First-principles data

an O vacancy near the interface of orthorhombic HfO2(100) on amorphous SiO2, 0.7 Å into the orthorhombic HfO2 from interface 1; r2SCAN (remark: one site in one model; the same calculation in HSE06 missed its lab check); ε(0/-1) above the valence band of orthorhombic-phase HfO2: 4.81 eV